Compound & Symmetry & Method & Remark & Energy of mixing from SiO2 and GeO2 in the P6222 structure [meV/atom] \\
\hline
orthorhombic Si₂GeO₆ & C222 & MACE-MPA-0 (machine-learned potential) & doubtful: the cell and its end members may not have kept one structure & 4.015 \\